With r2SCAN, we obtain for Mg14ZnSi (P-6m2) an interband part of Im ε(ω) at a photon energy of 3 eV of 4.1 and an interband part of Im ε(ω) at a photon energy of 5 eV of 0.76.
Calculations on Zr2GeN (P63/mmc) with r2SCAN yield an interband part of Im ε(ω) at a photon energy of 3 eV of 15 and an interband part of Im ε(ω) at a photon energy of 5 eV of 5.7.
With r2SCAN, we obtain for Mg5Au2In2 (Cmce) an interband part of Im ε(ω) at a photon energy of 0.5 eV of 128, an interband part of Im ε(ω) at a photon energy of 0.75 eV of 71, an interband part of Im ε(ω) at a photon energy of 1 eV of 57, an interband part of Im ε(ω) at a photon energy of 1.25 eV of 40, an interband part of Im ε(ω) at a photon energy of 1.5 eV of 27 and an interband part of Im ε(ω) at a photon energy of 2 eV of 16.
Calculations on CaAg7Al5 (Imm2) with r2SCAN yield an interband part of Im ε(ω) at a photon energy of 3 eV of 10 and an interband part of Im ε(ω) at a photon energy of 5 eV of 4.4.